Formula  Symmetry  Theory  Result
MgCoRh2N  P4/mmm  DFT-r2SCAN  R(450 nm) 49 %; R(550 nm) 55 %; R(633 nm) 63 %; R(650 nm) 63 %
rhombohedral Ir3FeBa2O12  R-3m, No. 166  DFT-r2SCAN  magnetization M 0.06 μB/atom
Y5MgCo2  Immm  DFT-r2SCAN  largest sphere-integrated spin magnetisation 0.66 μB
La2SnBi5  Cmmm  r²SCAN+rVV10  minimum La–Bi interatomic distance 3.43 Å; first-neighbor distance r(Bi–Bi) 3.46 Å; minimum Sn–Bi interatomic distance 3.46 Å
rhombohedral VScN2  R-3m, No. 166  DFT-HSE06  computed direct gap Eg^dir 1.44 eV
CaHf8S16  P-3m1  r²SCAN+rVV10  Bader volume averaged over Ca sites 13.8 Å3; Bader volume averaged over Hf sites 12.2 Å3; Bader volume averaged over S sites 28.6 Å3
LaVB4  P6/mmm  DFT-r2SCAN  EFG Vzz (La) -27.6 ×10²¹ V/m²; EFG asymmetry parameter η at the La site 0.00; abs(CQ) for La 138 MHz; highest La NQR frequency 29.5 MHz; EFG Vzz (V) -0.71 ×10²¹ V/m²; EFG asymmetry parameter η at the V site 0.00
orthorhombic Al5Pt4Sr2  Fmmm, No. 69  DFT-r2SCAN  unscreened Drude plasma frequency ħω_p 3.35 eV; minimum unscreened plasma energy over polarizations 2.85 eV; position of the lowest plasmon resonance 12.17 eV; Q_LSP (−ε′/ε″) at 633 nm 0.27; absorptance averaged over the solar spectrum in the opaque limit 40 %; VLT (10 nm film) 27 %
La6Ru2IrAu  R3  DFT-r2SCAN  R(450 nm) 51 %; R(550 nm) 52 %; R(633 nm) 52 %; R(650 nm) 52 %
cubic Al2PtFe  Fm-3m, No. 225  DFT-r2SCAN  DOS at EF 0.32 per eV per atom
orthorhombic Zn5CuPt6  Immm, No. 71  DFT-r2SCAN  R(450 nm) 53 %; R(550 nm) 57 %; R(633 nm) 60 %; R(650 nm) 60 %
orthorhombic CuBi3O6  Cmc2_1, No. 36  DFT-r2SCAN  magnetization 0.016 T; DOS spin polarization at EF 19 %
triclinic CuRbI2Br6  P-1, No. 2  r²SCAN+rVV10  electron density-of-states effective mass 3.0 m_e; electron effective density of states (Nc) at 300 K 1.3e+20 cm^-3; CB1–CB2 separation 1.92 eV; hole eff. mass 4.9 m_e; mdh* 7.4 m_e; valence-band effective DOS at 300 K 5e+20 cm^-3
cubic Sn12Ni4Sr  Im-3, No. 204  DFT-r2SCAN  modulus of rigidity 24.3 GPa; elastic modulus 65.7 GPa; Poisson's ratio 0.35; density ρ 7.42 g cm⁻³; bulk modulus −V(∂P/∂V) 74.9 GPa; Ranganathan–Ostoja-Starzewski anisotropy index 1.7
triclinic C20H32CdN4O6S2  P-1, No. 2  r²SCAN+rVV10  C 2p orbital occupancy per atom 2.9; barycentre of the filled part of the C 2p band referenced to the valence band edge Ev -4.96 eV; O 2p orbital occupancy per atom 4.9; barycentre of the filled part of the O 2p band referenced to the valence band edge Ev -3.21 eV; S 3p orbital occupancy per atom 1.5; barycentre of the filled part of the S 3p band referenced to the valence band edge Ev -6.85 eV
orthorhombic SnTi2La  Cmcm, No. 63  DFT-r2SCAN  La 5d projected DOS at the Fermi level (states/eV per La atom) 0.37; La 4f projected DOS at the Fermi level (states/eV per La atom) 0.046; Ti 3d projected DOS at the Fermi level (states/eV per Ti atom) 0.50; Sn 5s projected DOS at the Fermi level (states/eV per Sn atom) 0.012; Sn 5p projected DOS at the Fermi level (states/eV per Sn atom) 0.37